Simulation summary

- isolated N⁰–Na⁰ atom pair, pair energy minus the sum of the isolated-atom energies, lowest state found: scalar-relativistic CCSD(T) (remark: not checked against measurements) interaction energy (0.7 Å apart) 73.03 eV, interaction energy (0.8 Å apart) 45.26 eV, interaction energy (0.9 Å apart) 29.59 eV, interaction energy (1 Å apart) 20.16 eV, interaction energy (1.1 Å apart) 14.03 eV, interaction energy (1.2 Å apart) 9.798 eV
- isolated Nb⁰–I⁰ atom pair, pair energy minus the sum of the isolated-atom energies, lowest state found: scalar-relativistic ωB97M-V (remark: not checked against measurements) interaction energy (0.8 Å apart) 626.8 eV, interaction energy (0.9 Å apart) 399.5 eV, interaction energy (1 Å apart) 265.0 eV, interaction energy (1.1 Å apart) 178.8 eV, interaction energy (1.2 Å apart) 121.5 eV, interaction energy (1.3 Å apart) 83.27 eV
- 4H-silicon carbide, Zn_Si, 2b site, CN = 4 (C), d_avg = 1.89 Å: r2SCAN meta-GGA (remark: this charge state isn't settled) distance from the Zn atom to its nearest neighbour, C (charge 0) 1.98 Å, displacement of the Zn atom from the lattice site (charge 0) 0.05 Å
- H:Si0.5Ge0.5(100)-(2×1) with both atoms of every dimer singly H-terminated, Br atom (bonded to Si of the surface) of reacted Br2 (split into Br (on Ge) and Br (on Si)), coverage 0.82 × 10¹⁴ cm⁻²: HSE06 ΔSCF on r2SCAN+rVV10 geometries (remark: its lab check passed, but had no case like this; one random arrangement of the alloy; other products may be lower) core-level Br 3d5/2 binding energy (from the vacuum level of the adsorbate-free surface, calibrated to one measured line) 74.00 eV